Simulation summary

Q: What does HISS give for interstitial Rh in beta-Si3N4 (P63/m) (net spin 1 μB at charge -2 and 0 μB at charge -3) (remark: one charge is never the lowest (negative U); the same atoms are lower as another defect; such values missed their lab check)?
A: The full width at half maximum of the emission band at 0 K for hole capture at charge -3 is 0.54 eV.

Task: estimate the DD-r²SCAN result for the Ti interstitial in m-hafnium oxide (N↑ − N↓ equivalent to 1 μB at q = +3 and 0 μB at q = +2) (remark: the spin is unsure; a lower electronic state was found; the host also self-traps holes; such values missed their lab check).
Answer: full width at half maximum of the emission band at 0 K for hole capture at charge +2 0.47 eV

Q: What does DD-r²SCAN give for substitutional Mn in silicon (N↑ − N↓ equivalent to 2 μB at q = +1 and 3 μB at q = 0) (remark: may be a broken-symmetry spin state; such values missed their lab check)?
A: The emission FWHM at 0 K for electron capture in charge state +1 is 0.10 eV and the full width at half maximum of the emission band at 0 K for hole capture at charge 0 is 0.10 eV.

Task: estimate the HISS result for the Au interstitial in 4H-silicon carbide (net magnetization 1 μB (q = +2), 0 μB (q = +1), metastable geometry for q = +1) (remark: such values missed their lab check).
Answer: emission FWHM at 0 K for electron capture in charge state +2 0.33 eV